DFT results

[r2SCAN-L] intermetallic V3CrMo (Cmcm, no. 63): volume = 13.4 Å³ per atom
[HSE06] rubidium beryllium arsenide (Rb4BeAs2) (R-3m, no. 166), in the Cs4BeAs2 lattice: theoretical E_gap = 1.06 eV
[PBEsol] KPO3 (R3m): lowest Γ-point phonon frequency excluding acoustic modes (imaginary reported as negative) = -35.27 cm^-1
[TASK] InGa3P2Sb2 (Amm2, no. 38): m_e* = 0.08 mₑ
[r2SCAN0] ordered Ba0.75Ca0.25Te (Cmmm, no. 65), under biaxial strain of -2% in the (001) plane: theoretical E_g^dir = 3.046 eV
[r2SCAN+D3(BJ)] RbCdP (P-6m2): theoretical E_gap = 0.49 eV
[r2SCAN+D3(BJ)] CsRbLi2TiSe4 (P2): m_e* = 1.84 mₑ
[SG4] CaYIr2 (P4/mmm): lowest Γ-point phonon frequency excluding acoustic modes (imaginary reported as negative) = 99.98 cm^-1
[r2SCAN] cubic CaF2, initial space group: Immm: bulk modulus K = 91 GPa [observed: bulk modulus 86.3 GPa (fluorite, 298 K, adiabatic, from single-crystal constants)]
[PBEsol] intermetallic Zr2Co2Au (Immm, no. 71): bulk modulus K = 167 GPa
[r2SCAN+SOC] molybdenum oxide (Mo2O3) (R-3c, no. 167): DOS within ~0.2 eV of E_F = 0.140 states/eV per atom
[PET-OMat-S (machine-learned potential)] Cu2SiS3 (Imm2, no. 44) (remark: without LO-TO splitting): highest phonon wavenumber at q = 0 (without LO–TO splitting) = 534 cm^-1
[HSE06] Ge4SSe3 (R-3m): E_f = -0.14 eV atom⁻¹
[HSE06] Ti3Pt2CoAl3 (P-62m): theoretical E_gap = 0.00 eV
[TPSS] calcium cadmium copper oxide (Ca4CdCuO6) (C2/m, no. 12): highest spin moment of any atom = 0.502 Bohr magnetons
[PET-OMAD-S (machine-learned potential)] ZnSbAs2 (Cm, no. 8): E_f = 0.03 eV atom⁻¹
[r2SCAN] strontium bismuth antimonide (Sr2BiSb2) (Immm, no. 71): E_f = -0.92 eV atom⁻¹
[HSE06] LaThN2I (P2_1/m, no. 11), at 3 gigapascals (remark: without LO-TO splitting): highest phonon wavenumber at q = 0 (without LO–TO splitting) = 626 cm^-1
[PBEsol] intermetallic Ti3WIr2 (P4/mmm, no. 123): volume = 14.9 Å³ per atom
[HSE06] BaZrAs2O8 (P-3m1, no. 164): E_f = -2.28 eV atom⁻¹
[r2SCAN] zirconium titanium platinum silicide (ZrTi2Pt3Si3) (P3m1, no. 156), under biaxial strain of +2% in the (0001) plane: lowest Γ-point phonon frequency excluding acoustic modes (imaginary reported as negative) = 72.78 cm^-1, relative permittivity ε_r (electronic contribution, averaged over directions) = 16.30, n_∞ (orientational average) = 4.037
[PBEsol+SOC] strontium iridium rhodium selenide (SrIrRhSe6) (P312, no. 149): DOS within ~0.2 eV of E_F = 0.391 states/eV per atom
[PBEsol] Rb2K2BeAsP (R3m, no. 160): volume = 34.4 Å³ per atom
[r2SCAN] intermetallic Rh2NiAl3 (P4/mmm, no. 123): intrinsic resistivity at 300 K = 9.9 μΩ cm